C10H8Br2CdI2N2 (space group P21/c, No. 14) / r2SCAN+rVV10 shifted to the HSE06 gap / refractive index at long wavelengths 1.89 / electronic permittivity 3.58 / refractive index at 589 nm 1.95 / birefringence at long wavelengths 0.285 / birefringence at 589 nm 0.315 / Abbe number 22
Rb4BaU3O12 (space group Im-3m, No. 229) / HSE / calculated band gap 3.84 eV
BaNbTeO6 (space group P-31c, No. 163) / HSE / calculated band gap 0.00 eV
ordered Ba0.5Sr0.5Te (space group P4/mmm, No. 123) / r2SCAN+rVV10 / bulk modulus 34 GPa
C6H2N2S2 (space group P-1, No. 2) / r2SCAN+rVV10 / electrons per atom (filled shells, C 2p) 2.6 / band centre from the valence band top (filled shells, C 2p) -5.63 eV / electrons per atom (filled shells, H 1s) 0.6 / band centre from the valence band top (filled shells, H 1s) -7.04 eV / electrons per atom (filled shells, N 2p) 3.5 / band centre from the valence band top (filled shells, N 2p) -3.78 eV
NaAuS4O14 (space group P21/c, No. 14) / r²SCAN / elastic constant (C44) 7.3 GPa / elastic constant (C55) 19.2 GPa / elastic constant (C66) 8.0 GPa / elastic constant (C15) -9.7 GPa / elastic constant (C25) 1.8 GPa / elastic constant (C35) -8.4 GPa
HgAs2 (space group C2/m, No. 12) / r2SCAN+rVV10 (remark: elastically unstable) / elastic constant (C11) 100 GPa / elastic constant (C12) 17.5 GPa / elastic constant (C13) 18.4 GPa / elastic constant (C22) 97.8 GPa / elastic constant (C23) 3.2 GPa / elastic constant (C33) 41.1 GPa
Pd6Al5 (space group Immm, No. 71) / r²SCAN / states at the Fermi level 0.33 per eV per atom
Zr2InN (space group R-3m, No. 166) / r²SCAN / energy of formation -1.19 eV per atom
Mg2Pd9Au (space group P4/mmm, No. 123) / r²SCAN / mean interband ε2 from 800 to 2500 nm 47
Ni3IrGa (space group P21/c, No. 14), 193Ir Mössbauer spectrum / r²SCAN / isomer shift against Ir metal (Ir) 0.57 mm/s
BaAgW2O8 (space group P-1, No. 2) / HSE / calculated band gap 1.63 eV
Ca2Mn2O7 (space group P-1) / r2SCAN+U / largest spin moment within a sphere 1.64 μB
TiAtCl2 (space group Amm2, No. 38) / r2SCAN+U+rVV10 / sizes of spin moments (with spin-orbit coupling, Ti) 0.78 μB
Ti3Ni12Sn (space group P4/mmm, No. 123) / r²SCAN / interband ε2 (3 eV) 19 / interband ε2 (5 eV) 6.9
C7H12CuN5S3 (space group P21/m, No. 11) / r2SCAN+rVV10 / energy above hull 140 meV/atom / cohesive energy 4.37 eV/atom / density 1.85 g/cm³
Ba3Al2Sn3 (space group Cmcm, No. 63) / r²SCAN / interband ε2 (3 eV) 17 / interband ε2 (5 eV) 5.1
BaCu2Ge2 (space group I4/mmm, No. 139) / r²SCAN / resistivity times mean free path along worst axis 14.3 ×10⁻¹⁶ Ω m²
Mg3NbIr4 (space group P4/mmm, No. 123) / r²SCAN / energy of formation -0.57 eV per atom
YRh5In4 (space group P4/mmm, No. 123) / r²SCAN / reflectance (450 nm) 46 % / reflectance (550 nm) 47 % / reflectance (633 nm) 50 % / reflectance (650 nm) 50 %
CaPt(BO3)2 (space group R-3, No. 148) / r2SCAN shifted to the HSE06 gap / onset of direct absorption at 1 per μm 4.27 eV / calculated onset above band gap 0.19 eV / onset of direct absorption at 10 per μm 4.54 eV / direct absorption at 589 nm 0.00 per μm / efficiency of an ideal solar cell 0.5 μm thick by direct absorption 0.0 %
ZrGeTeSe3 (space group Cmc21) / r2SCAN+rVV10 / energy of formation -0.83 eV per atom
Nb2CrFe (space group P4/mmm) / r²SCAN / reflectance (450 nm) 58 % / reflectance (550 nm) 57 % / reflectance (633 nm) 58 % / reflectance (650 nm) 57 %
K3(B12H12)Br (space group R-3m, No. 166) / r²SCAN / bulk over shear modulus 1.64 / longitudinal sound speed 4.32 km/s / transverse sound speed 2.50 km/s / mean sound speed 2.78 km/s / Debye temperature 368 K / minimum lattice thermal conductivity 1.0 W/(m K)
Ti4VCo3 (space group Pmmm, No. 47) / r²SCAN / shear modulus 79.1 GPa / Young's modulus 200 GPa / Poisson ratio 0.26 / density 6.27 g/cm³ / hydrostatic bulk modulus 141 GPa / universal anisotropy index 0.01
Gd(NO3)3 (space group P21/c) / r2SCAN+rVV10 / mean Bader basin volume (Gd) 13.8 Å³ / mean Bader basin volume (N) 5.7 Å³ / mean Bader basin volume (O) 14.5 Å³
Ni2IrSb6 (space group P-31m) / r²SCAN / permittivity at 633 nm (ε1) 20 / permittivity at 633 nm (ε2) 45
YRuIrGa2 (space group I-4m2, No. 119) / r²SCAN / energy of formation -0.65 eV per atom
Y4RuZn3 (space group Pmmm, No. 47) / r²SCAN / interband ε2 (3 eV) 12 / interband ε2 (5 eV) 6.8
PbZrSiO5 (space group C2/c, No. 15) / r2SCAN shifted to the HSE06 gap / refractive index at 589 nm (at 11° from a) 2.02 / refractive index at 589 nm (at 14° from c) 2.06 / refractive index at 589 nm (along b) 2.08
C5H4N4S (space group Ibam, No. 72) / r2SCAN+rVV10 / mean electron mass 3.00 electron masses
YMn3B2 (space group P6/mmm, No. 191) / r²SCAN / states at the Fermi level per eV per atom of its element (Y 4d) 0.49 / states at the Fermi level per eV per atom of its element (Mn 3d) 0.80 / states at the Fermi level per eV per atom of its element (B 2p) 0.13